When substitutional Ag at the Σ5(210)[001] symmetric tilt grain boundary in fcc Cu (one Ag atom per 0.14 nm² of boundary, pulled along its normal at 0 K with the lateral lattice held, 30-site bicrystal 3.6 Å across at its narrowest with boundaries 12 Å apart, strain counted from the clean bicrystal's length, tension positive) is calculated with RPBE (remark: not fully relaxed), the normal traction at 18.75% strain is 7.8 GPa, the normal traction at 19.5% strain is 6.7 GPa and the normal traction at 21% strain is 7.7 GPa. When the Σ5 (310)[001] symmetric tilt grain boundary in fcc Ir (pulled along its normal at 0 K with the lateral lattice held, 44-site bicrystal 3.9 Å across at its narrowest with boundaries 14 Å apart, 450 eV cutoff, strain counted from the clean bicrystal's length, tension positive) is calculated with GGA-PBEsol (remark: not fully relaxed), the normal traction at 10.5% strain is 24.4 GPa and the normal traction at 12% strain is 24.7 GPa.